PET-OMat-S (machine-learned potential) predicts that CoNiF4 [Cmmm] (+2.4% shear strain between [001] and [010]) has an energy difference ΔE with respect to the unstrained lattice of 0.897 meV/atom and a σ_shear of 1.000 GPa. vdW-DF-C09 predicts that NaBH₈O₇ [P-1, No. 2] (+2% equibiaxial strain in (001), other strain components zero) has a theoretical band gap Eg of 3.81 eV.